crystal; symmetry; system; theory; remark; ΔEf [eV]
CdZnSiO4; Cm; neutral Zn vacancy (6-fold site), 28-atom cell, from the pure elements; HSE06; doubtful: it includes the strain energy of another functional's geometry; 5.98